Computed values

With RPBE on rescaled r2SCAN geometries, we obtain for a free-standing 0.41 nm thick (100) film of gold (Fm-3m) (2 atomic layers, 300 K, current along [011]) (remark: not checked against measurements) a G_ball/W of 5.18 G₀/nm, a specific ballistic conductance G_b/A of 0.956 ×10¹⁵ S/m², a specific ballistic conductance (G/A) divided by its bulk value of 1.10 and a fraction of bulk conductivity at the same constant scattering time of 1.12.